When Si/Mo(110) adlayer system with atomic Si (periodic surface cell of 1.12 square nanometres) is calculated with optB88-vdW//rev-vdW-DF2, the integral formation energy per adsorbate at 16.9 nm⁻², SiH₄(g)/H₂(g) references is -0.63 eV.

We ran RPBE//rev-vdW-DF2 on atomic I adlayer on Al-terminated Al₃Ta(110) (periodic surface cell of 1.4 square nanometres) (remark: not checked against measurements; at best metastable in rev-vdW-DF2) and found that its E_form per adsorbate (mean, 7.2 nm⁻², I2(g) reference) is -0.83 eV.

When atomic N adlayer on Si-terminated CoSi₂(111) (periodic surface cell of 1.12 square nanometres) is calculated with rev-vdW-DF2 (remark: not checked against measurements; the surface itself rearranges; may be far too high, as forms that rebuild the surface were set aside), the E_form per adsorbate (mean, 13.5 nm⁻², N₂(g) reference) is -0.29 eV.

We ran rev-vdW-DF2 on an adlayer of atomic C on Ir(211) (1.09 nm² cell) (remark: lies above a mixture of thinner and denser layers in rev-vdW-DF2) and found that its integral formation energy per adsorbate at 6.4 nm⁻², CH₄(g)/H₂(g) references is 1.71 eV.

We ran rev-vdW-DF2 on a layer of surface-bound NH on a (110) slab of tetragonal MoSi₂ terminated by both Mo and Si atoms (periodic surface cell of 1.25 square nanometres) (remark: not checked against measurements) and found that its integral formation energy per adsorbate at 0.8 nm⁻², NH₃(g)/H₂(g) references is -0.90 eV, its integral formation energy per adsorbate at 2.4 nm⁻², NH₃(g)/H₂(g) references is -0.78 eV, its integral formation energy per adsorbate at 5.6 nm⁻², NH₃(g)/H₂(g) references is -0.46 eV and its integral formation energy per adsorbate at 8.0 nm⁻², NH₃(g)/H₂(g) references is -0.31 eV.

When Al₃Sc(111) slab with Al/Sc termination and a NH adsorbate layer (periodic surface cell of 1.16 square nanometres) is calculated with r2SCAN+rVV10//rev-vdW-DF2 (remark: not checked against measurements; lies above a mixture of thinner and denser layers in rev-vdW-DF2), the integral formation energy per adsorbate at 8.6 nm⁻², NH₃(g)/H₂(g) references is -1.24 eV and the integral formation energy per adsorbate at 12.1 nm⁻², NH₃(g)/H₂(g) references is -1.15 eV.

When a layer of surface-bound NH₂ on (131)-oriented C54-TiSi₂ with silicon–titanium termination (unit cell with a < b < c) (periodic surface cell of 1.11 square nanometres) is calculated with RPBE//rev-vdW-DF2 (remark: not checked against measurements; the surface itself rearranges), the integral formation energy per adsorbate at 11.8 nm⁻², NH₃(g)/H₂(g) references is 0.08 eV.

We ran RPBE//rev-vdW-DF2 on atomic Cl adlayer on Si-terminated TaSi₂(101̄2) (periodic surface cell of 1.53 square nanometres) (remark: not checked against measurements; the surface itself rearranges; at best metastable in rev-vdW-DF2) and found that its E_form per adsorbate (mean, 9.2 nm⁻², Cl₂(g) reference) is -1.50 eV.

When Ti₅Si₃(0001) slab with Si/Ti termination and a N(CH₃)₂ adsorbate layer (periodic surface cell of 1.44 square nanometres) is calculated with optB88-vdW//rev-vdW-DF2 (remark: not checked against measurements; the program warned about an electronic state), the ΔE_f per adsorbate at θ = 0.7 nm⁻² (ref. CH₄(g), NH₃(g), H₂(g)) is 0.21 eV.

We ran r2SCAN+rVV10//rev-vdW-DF2 on an adlayer of atomic Al on Al-terminated Al3Ti(110) (1.4 nm² cell) (remark: not checked against measurements; lies above a mixture of thinner and denser layers in rev-vdW-DF2) and found that its mean formation energy per adsorbate at 8.6 per nm², against Al(s) is 0.04 eV, its mean formation energy per adsorbate at 10.7 per nm², against Al(s) is 0.02 eV, its mean formation energy per adsorbate at 12.9 per nm², against Al(s) is 0.03 eV and its mean formation energy per adsorbate at 15.0 per nm², against Al(s) is 0.03 eV.

When CH₃C/NbSi₂(101̄2) adlayer system with Si termination (periodic surface cell of 1.53 square nanometres) is calculated with optB88-vdW//rev-vdW-DF2 (remark: not checked against measurements), the integral formation energy per adsorbate at 0.7 nm⁻², CH₄(g)/H₂(g) references is 1.31 eV, the integral formation energy per adsorbate at 2.6 nm⁻², CH₄(g)/H₂(g) references is 1.39 eV, the integral formation energy per adsorbate at 3.9 nm⁻², CH₄(g)/H₂(g) references is 1.51 eV and the integral formation energy per adsorbate at 4.6 nm⁻², CH₄(g)/H₂(g) references is 1.63 eV.

We ran RPBE//rev-vdW-DF2 on NH₂ adsorbed on Ru(0001) (periodic surface cell of 1.02 square nanometres) and found that its integral formation energy per adsorbate at 1.0 nm⁻², NH₃(g)/H₂(g) references is -0.18 eV, its integral formation energy per adsorbate at 3.9 nm⁻², NH₃(g)/H₂(g) references is -0.11 eV, its integral formation energy per adsorbate at 7.9 nm⁻², NH₃(g)/H₂(g) references is -0.08 eV, its integral formation energy per adsorbate at 9.8 nm⁻², NH₃(g)/H₂(g) references is 0.14 eV, its integral formation energy per adsorbate at 11.8 nm⁻², NH₃(g)/H₂(g) references is 0.27 eV and its integral formation energy per adsorbate at 12.8 nm⁻², NH₃(g)/H₂(g) references is 0.45 eV.